DFT results

r²SCAN+D3(BJ) predicts that CaBiTeSeBr [C2/m] (remark: doubtful: it includes the strain energy of another functional's geometry) has a mixing energy relative to CaBiSe2Br and CaBiTe2Br in the C2/m structure of 0.272 meV/atom.